Calculations on Zr$_{2}$Cu$_{4}$Zn$_{5}$ [Fmmm] with DFT-r2SCAN yield an EFG tensor eigenvalue V$_{zz}$ for Zr of 7.18 ×10²¹ V/m², an asymmetry parameter η of the Zr EFG tensor of 0.01, a modulus of the zirconium nuclear quadrupole coupling e²Qq/h of 30.6 MHz, a max. NQR freq. (Zr) of 9.17 MHz, an EFG tensor eigenvalue V$_{zz}$ for Cu of -2.12 ×10²¹ V/m² and an asymmetry parameter η of the Cu EFG tensor of 0.48. Calculations on HfNiAuAl [P$\bar{3}$m1] with DFT-r2SCAN yield an EFG tensor eigenvalue V$_{zz}$ for Hf of -12.0 ×10²¹ V/m², an asymmetry parameter η of the Hf EFG tensor of 0.00, a modulus of the hafnium nuclear quadrupole coupling e²Qq/h of 978 MHz, a max. NQR freq. (Hf) of 209 MHz, an EFG tensor eigenvalue V$_{zz}$ for Ni of 1.67 ×10²¹ V/m² and an asymmetry parameter η of the Ni EFG tensor of 0.00. With DFT-r2SCAN, we obtain for Al4SnO7 [Pmn21] an EFG tensor eigenvalue V$_{zz}$ for Sn of -19.3 ×10²¹ V/m² and an asymmetry parameter η of the Sn EFG tensor of 0.01. Calculations on LiAcUO$_{5}$ [C2/c] with DFT-r2SCAN yield an EFG tensor eigenvalue V$_{zz}$ for U of 42.5 ×10²¹ V/m² and an asymmetry parameter η of the U EFG tensor of 0.77. Calculations on Mg$_{3}$SnSe$_{4}$ [I$\bar{4}$2m] with r2SCAN+rVV10 yield an EFG tensor eigenvalue V$_{zz}$ for Sn of 0.22 ×10²¹ V/m², an asymmetry parameter η of the Sn EFG tensor of 0.00, an EFG tensor eigenvalue V$_{zz}$ for Se of 3.16 ×10²¹ V/m² and an asymmetry parameter η of the Se EFG tensor of 0.92. With r2SCAN+U+rVV10, we obtain for KPbVCl$_{6}$ [P312] an EFG tensor eigenvalue V$_{zz}$ for K of -0.186 ×10²¹ V/m², an asymmetry parameter η of the K EFG tensor of 0.00, a modulus of the potassium nuclear quadrupole coupling e²Qq/h of 0.270 MHz, a max. NQR freq. (K) of 0.135 MHz, an EFG tensor eigenvalue V$_{zz}$ for Pb of 10.3 ×10²¹ V/m² and an asymmetry parameter η of the Pb EFG tensor of 0.00. With DFT-r2SCAN, we obtain for VCu$_{6}$Zn$_{5}$ [Cmmm] an EFG tensor eigenvalue V$_{zz}$ for V of 0.90 ×10²¹ V/m², an asymmetry parameter η of the V EFG tensor of 0.36, a modulus of the vanadium nuclear quadrupole coupling e²Qq/h of 1.14 MHz and a max. NQR freq. (V) of 0.240 MHz. Calculations on K$_{2}$In$_{2}$GeO$_{6}$ [C2/m] with DFT-r2SCAN yield an EFG tensor eigenvalue V$_{zz}$ for K of -4.90 ×10²¹ V/m², an asymmetry parameter η of the K EFG tensor of 0.12, a modulus of the potassium nuclear quadrupole coupling e²Qq/h of 7.14 MHz, a max. NQR freq. (K) of 3.58 MHz, an EFG tensor eigenvalue V$_{zz}$ for In of 8.40 ×10²¹ V/m² and an asymmetry parameter η of the In EFG tensor of 0.04.